[r2SCAN meta-GGA] Lu5Rh3 [P63/mcm]: states at the Fermi level = 0.60 per eV per atom